First-principles data

According to PBE+D3(BJ), Bi2Sb2Se3Te3 (Cm) (remark: without LO-TO splitting) has a maximum zone-center phonon frequency (no LO-TO splitting) of 173 1/cm.
At the PET-OMat-S (machine-learned potential) level, Mg2PCl (P-6m2) shows a B0 of 50 GPa.
At the PET-MAD-S 1.6 (machine-learned potential) level, InSc5N6 (C2/m) shows a heat of formation of -1.84 eV atom⁻¹.
At the rev-vdW-DF2 level, CoPt3GeSi3 (Pm) (ε_biax = -1.5% in the (001) plane, all other strains zero) shows a mean density of states in a window of roughly ±0.2 eV centred on EF of 0.280 states/eV per atom.